Simulation summary

TiCoCu2 (P4mm), +1.5% biaxial strain in the (001) plane
functional: DFT (PBE)
remark: doubtful
average in-plane normal stress (+ tensile, − compressive): 3.982 GPa

Na3Li2F5 (R-3m), +4.5% uniaxial strain along [0001], other dimensions held
functional: DFT (PBEsol)
average nearest-neighbor distance: 2.201 Å
d_min(Li–first shell): 2.136 Å
longest center-to-vertex distance in the Li coordination polyhedron: 2.136 Å

CuMn₂S₄Sc (P4/mmm, tetragonal), at 8 GPa
functional: DFT (PBE)
electronic density of states near the Fermi level (within about 0.2 eV): 0.537 states/eV per atom
spin polarisation near the Fermi level: 30.05 %
highest spin moment of any atom: 1.123 μB

NbP (I4₁md, tetragonal), +0.5% biaxial strain in the (100) plane
functional: DFT (PBEsol)
lattice parameter c: 11.34 Å
density ρ: 6.583 g/cc
average nearest-neighbor distance: 2.522 Å
d_min(Nb–first shell): 2.520 Å
longest center-to-vertex distance in the Nb coordination polyhedron: 2.527 Å
perpendicular strain ε⊥ along the (100) normal: -0.424 %
measured: unstrained NbP (I41md): density 6.504 g/cm³ (X-ray); unstrained NbP (NbP type, room-temperature phase, I41md): a = 3.325, c = 11.38 Å

half-Heusler BiGdPt
functional: DFT (PBEsol)
V/N: 24.9 Å3/atom

ZrSi2-type Ge₂Ti
functional: DFT (PBE)
remark: doubtful
electronic density of states at the Fermi level N(EF): 0.308 states/eV per atom

Pd₂Sb₂Sr (I4/mmm, tetragonal), at 8 GPa
functional: DFT (PBEsol)
electronic density of states near the Fermi level (within about 0.2 eV): 0.343 states/eV per atom

cristobalite-type BO₄P, +1% uniaxial strain along [100], other dimensions held
functional: r2SCAN meta-GGA
remark: doubtful
d_min(P–first shell): 1.527 Å
longest center-to-vertex distance in the P coordination polyhedron: 1.528 Å